First-principles data

Crystal	Case	Theory	Remark	Result
gaseous MgF(NH2)	name: amidofluoromagnesium	ωB97M-V//ωB97X-D3(BJ)	-	N 2p share of the orbital emptied by vertical ionization 98 %; root-mean-square radius of the orbital emptied by vertical ionization 1.1 Å
gaseous Hdmae	name: 2-dimethylaminoethanol	ωB97M-V//ωB97X-D3(BJ)	-	N 2p share of the orbital emptied by vertical ionization 65 %; H 1s share of the orbital emptied by vertical ionization 22 %; C 2p share of the orbital emptied by vertical ionization 6 %; root-mean-square radius of the orbital emptied by vertical ionization 1.6 Å
gaseous Zn(NiPr2)	name: (diisopropylamido)zinc	ωB97M-V//ωB97X-D3(BJ)	-	N 2p share of the orbital emptied by vertical ionization 76 %; C 2p share of the orbital emptied by vertical ionization 10 %; H 1s share of the orbital emptied by vertical ionization 7 %; share of the orbital emptied by vertical ionization that lies outside the free atoms' occupied shells 4 %; root-mean-square radius of the orbital emptied by vertical ionization 1.6 Å
gaseous InCl2(NH2)	name: amidodichloroindium	ωB97M-V//ωB97X-D3(BJ)	-	N 2p share of the orbital emptied by vertical ionization 87 %; Cl 3p share of the orbital emptied by vertical ionization 6 %; root-mean-square radius of the orbital emptied by vertical ionization 1.4 Å
gaseous Hf(MeCp)(NMe2)3	name: tris(dimethylamido)(methylcyclopentadienyl)hafnium	ωB97M-V//ωB97X-D3(BJ)	-	N 2p share of the orbital emptied by vertical ionization 70 %; H 1s share of the orbital emptied by vertical ionization 16 %; C 2p share of the orbital emptied by vertical ionization 9 %; root-mean-square radius of the orbital emptied by vertical ionization 2.1 Å
gaseous ZrCl2(NMe2)2	name: dichlorobis(dimethylamido)zirconium	ωB97M-V//ωB97X-D3(BJ)	-	N 2p share of the orbital emptied by vertical ionization 64 %; H 1s share of the orbital emptied by vertical ionization 16 %; Zr 4d share of the orbital emptied by vertical ionization 9 %; Cl 3p share of the orbital emptied by vertical ionization 6 %; root-mean-square radius of the orbital emptied by vertical ionization 1.7 Å
gaseous ZnCl(NSi2H6)	name: chloro(disilylamido)zinc	ωB97M-V//ωB97X-D3(BJ)	-	N 2p share of the orbital emptied by vertical ionization 69 %; H 1s share of the orbital emptied by vertical ionization 26 %; root-mean-square radius of the orbital emptied by vertical ionization 1.8 Å
gaseous NbO(NH2)3	name: triamidooxoniobium	ωB97M-V//ωB97X-D3(BJ)	a structure keeps a stray imaginary mode	N 2p share of the orbital emptied by vertical ionization 100 %; root-mean-square radius of the orbital emptied by vertical ionization 2.1 Å